DFT-r2SCAN gives Ni3AgSn3 (space group Cm, monoclinic) a density of states within about 0.2 eV of the Fermi level of 0.483 states/eV per atom. BLYP gives MoO2 (space group C2/m, monoclinic) a density of states within about 0.2 eV of the Fermi level of 0.391 states/eV per atom, a spin polarisation near the Fermi level of 33.43 % and a largest spin moment on one atom of 1.869 μB. rMS-RPBEl gives Pb2CrWO6 (space group Fm-3m, cubic) (under uniaxial strain of +1.6% in the [110] direction) a density of states within about 0.2 eV of the Fermi level of 0.215 states/eV per atom, a spin polarisation near the Fermi level of -98.06 % and a largest spin moment on one atom of 2.544 μB. DFT-PBEsol predicts that ZrCd2Sb (space group I-4m2) (on the lattice of ZrZn2Sb) has a density of states within about 0.2 eV of the Fermi level of 0.360 states/eV per atom, a mean Fermi velocity of 5.235 10⁵ m/s, a shear modulus (Hill average) of 79.86 GPa, a Young's modulus (Hill average) of 209.9 GPa, an elastic constant C11 of 266.1 GPa and an elastic constant C12 of 204.7 GPa. DFT-PBEsol predicts that Co2Al3 (space group P-3m1, trigonal) (under biaxial strain of -1% in the (11-20) plane) has a density of states within about 0.2 eV of the Fermi level of 0.772 states/eV per atom, an energy relative to the unstrained cell of 2.605 meV/atom and a mean in-plane stress, positive in tension of -3.165 GPa. DFT-r2SCAN gives CoFe7 (space group Fm-3m) a density of states within about 0.2 eV of the Fermi level of 0.852 states/eV per atom, a spin polarisation near the Fermi level of -70.37 % and a largest spin moment on one atom of 2.908 μB. DFT-PBEsol predicts that CrCo2CuN (space group P4/mmm, tetragonal) has a density of states within about 0.2 eV of the Fermi level of 0.957 states/eV per atom, a spin polarisation near the Fermi level of -8.58 %, a largest spin moment on one atom of 1.687 μB, a magnetocrystalline anisotropy (positive for an easy axis) of 0.007 meV/atom, a magnetocrystalline anisotropy per volume (positive for an easy axis) of 0.113 MJ/m³ and an orbital moment of the most magnetic element of -0.012 μB. DFT-r2SCAN gives CeIrAl4Ga2 (space group P4/mmm, tetragonal) (remark: doubtful: a missing or small moment may come from starting with too little spin, or none) a density of states within about 0.2 eV of the Fermi level of 0.708 states/eV per atom. DFT-HSE06 predicts that AlGaTe2 (space group P4/nmm) (-1.5% biaxial strain in the (001) plane, other dimensions held) (remark: doubtful: the k-mesh, or the interpolation on it, may be too coarse) has a density of states within about 0.2 eV of the Fermi level of 0.374 states/eV per atom. DFT-PBEsol predicts that Cu3Pt2Ni (space group P3m1, trigonal) has a density of states within about 0.2 eV of the Fermi level of 0.894 states/eV per atom, a spin polarisation near the Fermi level of -37.98 % and a largest spin moment on one atom of 0.367 μB. SCAN gives CaIrAl4Si2 (space group P4/mmm, tetragonal) a density of states within about 0.2 eV of the Fermi level of 0.177 states/eV per atom. DFT-HSE06 predicts that BaPdPO6 (space group P312) (remark: doubtful: the average over energy may be far from the value at the Fermi level itself, and can even change the other way) has a density of states within about 0.2 eV of the Fermi level of 0.441 states/eV per atom. MVS predicts that TiIrCuAl5 (space group P3m1, trigonal) (under biaxial strain of +3% in the (0001) plane) has a density of states within about 0.2 eV of the Fermi level of 0.502 states/eV per atom. DFT-r2SCAN gives In3RbNa2BiAs (space group P3m1, trigonal) a density of states within about 0.2 eV of the Fermi level of 0.143 states/eV per atom. DFT-r2SCAN gives MnCo5Ga2 (space group I4/mmm, tetragonal) (under biaxial strain of -2% in the (110) plane) a density of states within about 0.2 eV of the Fermi level of 0.330 states/eV per atom, a spin polarisation near the Fermi level of 19.23 % and a largest spin moment on one atom of 3.301 μB. DFT-PBEsol predicts that BaYFe2O5 (space group P4/mmm, tetragonal) (remark: not the ground state) has a density of states within about 0.2 eV of the Fermi level of 0.394 states/eV per atom, a spin polarisation near the Fermi level of -36.15 % and a largest spin moment on one atom of 2.889 μB. AM05 predicts that BaZnSi (space group P63/mmc, hexagonal) (under biaxial strain of +1.2% in the (10-10) plane) has a density of states within about 0.2 eV of the Fermi level of 0.310 states/eV per atom. DFT-r2SCAN predicts that Ni3Pd3InSn (space group Pm, monoclinic) (under biaxial strain of -1% in the (010) plane) has a density of states within about 0.2 eV of the Fermi level of 0.784 states/eV per atom, an energy relative to the unstrained cell of 2.736 meV/atom and a mean in-plane stress, positive in tension of -2.965 GPa. DFT (LDA) gives Au2CdPbS3Te (space group Cm) (on the lattice of Ag2CdPbS3Te) (remark: doubtful: a control may not isolate what it is meant to, or may not be quite as described) a density of states within about 0.2 eV of the Fermi level of 0.393 states/eV per atom. DFT-r2SCAN predicts that Ti3AsO2 (space group P-3m1, trigonal) (lattice fixed to that of Ti3PO2) has a density of states within about 0.2 eV of the Fermi level of 0.742 states/eV per atom. LAK gives TaIr2 (space group P6422, hexagonal) a density of states within about 0.2 eV of the Fermi level of 0.911 states/eV per atom. HSE06+D3(BJ) predicts that AsTe2 (space group R-3m, rhombohedral) has a density of states within about 0.2 eV of the Fermi level of 0.575 states/eV per atom. r²SCAN-L gives ReCo2Ge (space group Fm-3m, cubic) (lattice fixed to that of MnCo2Ge) a density of states within about 0.2 eV of the Fermi level of 1.478 states/eV per atom, a mean Fermi velocity of 1.560 10⁵ m/s, a spin polarisation near the Fermi level of -56.31 % and a largest spin moment on one atom of 1.301 μB. r²SCAN-L predicts that Mg2RuCu (space group P4/mmm) (+3% biaxial strain in the (110) plane) has a density of states within about 0.2 eV of the Fermi level of 0.477 states/eV per atom, a mean Fermi velocity of 4.255 10⁵ m/s, an energy relative to the unstrained cell of 14.03 meV/atom and a mean in-plane stress, positive in tension of 5.142 GPa.